When monoclinic Cd₃Sc₃As₃SeS₂ (Cm, no. 8) is calculated with DFT (LDA), the energy of mixing from CdScAsS and CdScAsSe in the R3m structure is 0.062 meV/atom.